Computed values

HSE06 on r2SCAN+rVV10 geometries gives sub-stoichiometric tetragonal Hf0.5Zr0.5O2 (P42/nmc) with 3.12% uncompensated vacancies on O sites (clamped to the polar phase's (111) plane at 0% biaxial strain, in its own lowest orientation, one quasi-random Hf16Zr16O62 cell) (remark: not checked against measurements) a calculated band gap Eg (counting any defect levels) of 1.92 eV. r2SCAN+rVV10 gives a B atom (in B2H5; bonded to 3 H and B, and to 2 Ru of the surface) of reacted B2H6 (split into B2H5 (on Ru) and H (on Ru)) on uncovered (0001) face of ruthenium (coverage 0.99 per nm²) (remark: other products may be lower) a shortest B–H bond of 1.20 Å, a longest B–H bond length of 1.43 Å, a bond distance R(B–B) of 1.86 Å, a shortest B–Ru bond length to the surface of 2.15 Å, a longest B–Ru bond length to the surface of 2.34 Å and a vertical position with respect to the top non-H surface atom prior to adsorption of 1.9 Å. ωB97M-V//ωB97X-D3(BJ) gives the gas-phase dissociative electron attachment e⁻ + GaCl(NEt2) → Ga(NEt2) + Cl⁻ (remark: not checked against measurements) a 0 K thermochemical threshold energy of -1.15 eV. HSE06-D3(BJ) on r2SCAN+rVV10 geometries predicts that a bilayer of PtSSe (S-Pt-Se from the bottom) on H-MoTe2 in AbA BcA stacking (sites lettered from the bottom, anions in capitals, strained to a common lattice) (remark: not checked against measurements) has a Δφ (electrostatic potential in vacuum, above minus below) of 401.3 mV. r2SCAN ΔSCF on HSE06 geometries gives an O atom (bonded to 3 Zr at 2.06 to 2.12 Å; 4.9 Å from the defect's centre; 4.0 Å into the amorphous ZrO2 from the interface) at an O vacancy (charge 0; 0.3 Å into the amorphous Al2O3 from the interface) in a stack of amorphous Al2O3 with an amorphous ZrO2 overlayer (remark: atoms' shifts narrowly missed their lab check; one small model of the interface) an O 1s core-electron binding energy shift (ΔCEBE), zeroed at the interior average of the amorphous ZrO2 film without the defect of -0.22 eV. r2SCAN-D4//ωB97X-D3(BJ) predicts that the gas-phase reaction C6H5NH2 + Si(OH)3(Si(OH)3) → SiH(OH)3 + Si(OH)3(NHC6H5) (second reactant: a molecular model of an oxygen vacancy, which is an Si-Si bond; surface modeled: silica) (remark: not checked against measurements) has a ΔH‡(298 K) relative to separated reactants on the singlet surface of 107.2 kJ mol⁻¹. LAK gives La-for-Si substitution in the W(110)/a-SiO2/W(110) stack (excess O: 1.8 nm⁻²) (3.0 Å from the electrode's outer plane at interface 1, at a site bonded to 4 O, 8.8×10¹³ per cm²) (remark: one site in one model; the defect moves or rebonds away from this site; includes another atom's leaving its site; not checked against measurements) a formation energy at the electrode's Fermi level (against double hcp La and Si) of -3.07 eV. rev-vdW-DF2 with spin-orbit coupling gives an antiparallel bilayer of SnS2 in AbC AcB stacking (at -2% biaxial strain, sites lettered from the bottom, anions in capitals) (remark: not checked against measurements) an interlayer electrostatic potential difference (top minus bottom, averaged over each layer's atoms) of 12.8 mV.